Within DFT-HSE06, orthorhombic yttrium germanide YGe$_3$ (Cmcm) (under uniaxial strain of -2% in the [010] direction) is found to have a density of states within about 0.2 eV of the Fermi energy of 0.268 states/eV per atom, a strain energy E$_s$ of 3.374 meV/atom and a stress along the uniaxial loading direction (positive for tension) of -2.591 GPa. orthorhombic hafnium molybdenum germanide HfMoGe (Pnma) was studied in DFT-r2SCAN, where its density of states within about 0.4 eV of the Fermi energy equals 0.416 states/eV per atom. trigonal gallium tin selenide GaSnSe$_3$ (P-31m) ((0001) biaxial strain, ε$_∥$ = +1.5%, ε$_⊥$ = 0) was studied in r²SCAN+D3(BJ) (remark: without LO-TO splitting), where its highest Γ-point phonon frequency equals 231 cm-1. trigonal Rh$_3$P$_3$I$_5$F (P31m) was studied in rVV10, where its lowest q = 0 optical phonon frequency ν$_{opt}$ (minus sign if imaginary) equals 41.01 cm-1. tetragonal HfSiS$_4$ (I4$_1$/amd) was studied in DFT (LDA), where its average electronic part of the relative permittivity equals 8.756, its polarization-averaged long-wavelength refractive index equals 2.959 and its double refraction (n$_e$ − n$_o$) equals 0.240. Within DFT-r2SCAN, monoclinic strontium phosphide SrP$_4$ (P2$_1$/c) is found to have a conduction-band effective mass of 0.95 m₀. orthorhombic intermetallic TaW (Cmm2) was studied in WC, where its computed electronic band gap equals 0.00 eV. trigonal chromium nitride Cr$_6$N (P-31m) was studied in r²SCAN+rVV10, where its density of states within about 0.2 eV of the Fermi energy equals 1.065 states/eV per atom. orthorhombic potassium lithium bismuth antimonide K$_2$Li$_4$BiSb (Pmm2) was studied in BLYP (remark: doubtful), where its hole effective mass (harmonic mean over directions) equals 0.276 m₀. ramsdellite TiO$_2$ (Pnma) was studied in DD-PBE0, where its computed E$_g$ (direct) equals 4.307 eV. When TiO2 (anatase, I41/amd) is measured, the smallest direct gap is 3.5 eV. Within PET-MAD-S 1.6 (machine-learned potential), V2WMo (Fm-3m) (at 3 GPa) (remark: without LO-TO splitting) is found to have a highest Γ-point phonon frequency of 269 cm-1. tetragonal PbMg$_4$SeTe$_4$ (I4/mmm) was studied in DFT-PBEsol, where its mean atomic volume equals 26.3 Å3/atom. Within OFR2, HfMnAuRh (F-43m) is found to have a computed electronic band gap of 0.00 eV. Within DFT-r2SCAN, HfPdCuGe2 (I-4m2) (remark: without LO-TO splitting) is found to have a highest Γ-point phonon frequency of 319 cm-1. monoclinic molybdenum tungsten selenide Mo$_2$WSe$_6$ (Cm) (P = 1.5 GPa) was studied in DFT (LDA), where its computed electronic band gap equals 0.79 eV. Within DFT-r2SCAN, tetragonal In$_3$BP$_4$ (P-4m2) is found to have a hole effective mass (harmonic mean over directions) of 0.183 m₀, an arithmetic mean of the Voigt and Reuss shear moduli of 39.52 GPa, a modulus of elasticity (Hill average) of 101.8 GPa, a stiffness matrix element C11 of 133.7 GPa and a stiffness matrix element C12 of 36.32 GPa.